Simulation summary

| compound | space group | case | method | remark | result |
|---|---|---|---|---|---|
| Pt<sub>6</sub>CaB<sub>2</sub> | P6/mmm | at a pressure of 4.5 GPa | rMS-RPBEl | - | average DOS within approximately ±0.2 eV of the Fermi level 0.292 states/eV per atom |
| VNaS<sub>2</sub> | R3m | under uniaxial strain of +2% in the [11-20] direction, other dimensions fixed | LDA | not the ground state | average DOS within approximately ±0.2 eV of the Fermi level 1.018 states/eV per atom; mean Fermi velocity ⟨v<sub>F</sub>⟩ 0.899 10⁵ m/s; degree of spin polarisation around E<sub>F</sub> 99.50 %; largest on-site spin moment 2.162 μB |
| WHfS<sub>2</sub>Se<sub>2</sub> | Cm | - | rVV10 | - | average DOS within approximately ±0.2 eV of the Fermi level 0.555 states/eV per atom; G<sub>H</sub> 26.61 GPa; Young's modulus E in the Hill approximation 66.01 GPa; Poisson's ratio (Voigt–Reuss–Hill average) 0.240 |
| Al<sub>2</sub>WTi<sub>2</sub> | C2/m | -1.2% isotropic strain within the (001) plane | rMS-RPBEl | - | average DOS within approximately ±0.2 eV of the Fermi level 0.653 states/eV per atom |